Calculated properties

compound & system & functional & remark & result \\
\hline
amorphous In$_2$O$_3$ & In atom (bonded to 4 O; 3.39 Å from the defect) at an O vacancy holding two H (charge +2; as one H on metal and a hydroxyl; the missing O was bonded to 4 In; nearest metals In at 2.1 Å, In at 2.1 Å, In at 2.4 Å, In at 2.6 Å and In at 3.5 Å) & LAK on r²SCAN geometries & such values missed their lab check, which had only other elements; a learned potential made the glass; the sign means little, as η is near 1 & quadrupole coupling C_Q of ¹¹⁵In 277 MHz \\
amorphous In-Zn mixed oxide with a molar In-to-Zn ratio of 2:1 & In atom (bonded to 5 O and 1 H; to 6 O without the defect; 2.02 Å from the defect) at an O vacancy holding one H (charge +1; as H on metal; the missing O was bonded to 3 In; nearest metals In at 2.0 Å, In at 2.3 Å, In at 3.4 Å, In at 3.6 Å and In at 3.8 Å) & r²SCAN & such values missed their lab check, which had only other elements; a learned potential made the glass & quadrupole coupling C_Q of ¹¹⁵In -128 MHz; field-gradient asymmetry η 0.45 \\
amorphous In-Ga-Zn oxide (In:Ga:Zn = 4:1:1) & In atom (neighbours O at 2.10, 2.13, 2.14 and 2.15 Å; H at 1.85 Å; nearest metal In at 3.15 Å; 1.85 Å from the defect) at an O vacancy with one H 2.5 Å away (charge -1; as H on metal; the missing O was bonded to 4 In; the metals nearest to the vacant site are In at 1.9 Å, In at 2.0 Å, In at 2.0 Å, In at 2.4 Å and In at 3.7 Å) & LAK on r²SCAN geometries & such values missed their lab check, which had only other elements; a learned potential made the glass; the structure isn't a minimum in HSE06; it may ionize in a larger cell; metals trap two of the electrons, and in HSE06 such forms are almost never as stable as charge +1; includes a lasting rearrangement of the glass; the sign means little, as η is near 1 & quadrupole coupling C_Q of ¹¹⁵In 235 MHz; field-gradient asymmetry η 0.93 \\
amorphous multicomponent oxide with In, Ga and Zn cations in a mole ratio of 3:1:1 & In atom (bonded to 5 O; 3.69 Å from the defect) at an O vacancy holding one H (charge -1; as H on metal; the missing O was bonded to 2 In and 2 Zn; nearest metals Zn at 1.9 Å, In at 2.2 Å, In at 2.3 Å, Zn at 2.3 Å and Zn at 3.0 Å) & LAK on r²SCAN geometries & such values missed their lab check, which had only other elements; a learned potential made the glass; it may ionize in a larger cell; metals trap two of the electrons, and in HSE06 such forms are almost never as stable as charge +1 & quadrupole coupling C_Q of ¹¹⁵In 146 MHz \\
amorphous In-Ga oxide (In:Ga = 1:2) & In atom (bonded to 5 O; 3.33 Å from the defect) at an O vacancy (charge +2; the missing O was bonded to 3 Ga; nearest metals Ga at 1.9 Å, Ga at 2.1 Å, Ga at 2.4 Å, Ga at 3.1 Å and In at 3.3 Å) & LAK on r²SCAN geometries & such values missed their lab check, which had only other elements; a learned potential made the glass & quadrupole coupling C_Q of ¹¹⁵In 250 MHz \\
amorphous In-Ga mixed oxide with a molar In-to-Ga ratio of 2:1 & In atom (bonded to 6 O; 2.51 Å from the defect) at interstitial H (charge +1; as a hydroxyl; nearest metals In at 2.5 Å, In at 2.5 Å, In at 2.6 Å, In at 2.9 Å and Ga at 3.0 Å) & r²SCAN & such values missed their lab check, which had only other elements; a learned potential made the glass & quadrupole coupling C_Q of ¹¹⁵In -73 MHz; field-gradient asymmetry η 0.78 \\
amorphous multicomponent oxide with In, Ga and Zn cations in a mole ratio of 1:3:2 & In atom (bonded to 5 O at 2.08 to 2.22 Å), defect-free, quenched sample 6 & r²SCAN with semicore states & such values missed their lab check, which had only other elements; a learned potential made the glass & quadrupole coupling C_Q of ¹¹⁵In -221 MHz \\
amorphous In-Ga oxide (In:Ga = 3:1) & In atom (bonded to 6 O at 2.01 to 2.38 Å), defect-free, quenched sample 5 & r²SCAN with semicore states & such values missed their lab check, which had only other elements; a learned potential made the glass & quadrupole coupling C_Q of ¹¹⁵In -336 MHz \\
amorphous In-Zn mixed oxide with a molar In-to-Zn ratio of 1:2 & In atom (bonded to 6 O at 2.07 to 2.33 Å), defect-free, quenched sample 3 & LAK on r²SCAN geometries & such values missed their lab check, which had only other elements; a learned potential made the glass & quadrupole coupling C_Q of ¹¹⁵In 214 MHz \\
amorphous In-Zn oxide (In:Zn = 1:1) & In atom (bonded to 5 O; to 6 O without the defect; 2.68 Å from the defect) at an O vacancy (charge +2; the missing O was bonded to 3 In and 1 Zn; nearest metals Zn at 1.8 Å, In at 2.5 Å, In at 2.7 Å, In at 2.7 Å and Zn at 3.0 Å) & r²SCAN & such values missed their lab check, which had only other elements; a learned potential made the glass; includes a lasting rearrangement of the glass & quadrupole coupling C_Q of ¹¹⁵In -190 MHz; field-gradient asymmetry η 0.75 \\
amorphous In-Zn oxide (In:Zn = 1:3) & In atom (bonded to 5 O at 2.04 to 2.21 Å), defect-free, quenched sample 5 & LAK on r²SCAN geometries & such values missed their lab check, which had only other elements; a learned potential made the glass; the sign means little, as η is near 1 & quadrupole coupling C_Q of ¹¹⁵In 292 MHz \\
amorphous In-Ga mixed oxide with a molar In-to-Ga ratio of 1:1 & In atom (bonded to 6 O at 2.05 to 2.43 Å), defect-free, quenched sample 5 & LAK on r²SCAN geometries & such values missed their lab check, which had only other elements; a learned potential made the glass & quadrupole coupling C_Q of ¹¹⁵In -284 MHz \\
amorphous multicomponent oxide with In, Ga and Zn cations in a mole ratio of 1:2:1 & In atom (bonded to 6 O at 2.10 to 2.41 Å), defect-free, quenched sample 5 & r²SCAN with semicore states & such values missed their lab check, which had only other elements; a learned potential made the glass & quadrupole coupling C_Q of ¹¹⁵In -251 MHz \\
amorphous multicomponent oxide with In, Ga and Zn cations in a mole ratio of 2:3:1 & In atom (bonded to 6 O at 2.11 to 2.29 Å), defect-free, quenched sample 3 & LAK on r²SCAN geometries & such values missed their lab check, which had only other elements; a learned potential made the glass & quadrupole coupling C_Q of ¹¹⁵In -154 MHz \\
amorphous In-Zn mixed oxide with a molar In-to-Zn ratio of 5:1 & In atom (bonded to 6 O; 3.40 Å from the defect) at interstitial H (charge -1; as H on metal; nearest metals In at 1.9 Å, In at 2.0 Å, In at 2.8 Å, Zn at 3.0 Å and In at 3.2 Å) & HSE06 on r²SCAN geometries & such values missed their lab check, which had only other elements; a learned potential made the glass; usually not the lowest form at this charge; includes a lasting rearrangement of the glass; the sign means little, as η is near 1 & quadrupole coupling C_Q of ¹¹⁵In -209 MHz \\
amorphous multicomponent oxide with In, Ga and Zn cations in a mole ratio of 10:1:1 & In atom (bonded to 5 O; 2.84 Å from the defect) at interstitial H (charge +1; as a hydroxyl; nearest metals Zn at 2.5 Å, In at 2.7 Å, In at 2.8 Å, In at 2.8 Å and In at 3.4 Å) & r²SCAN & such values missed their lab check, which had only other elements; a learned potential made the glass & quadrupole coupling C_Q of ¹¹⁵In -334 MHz; field-gradient asymmetry η 0.43 \\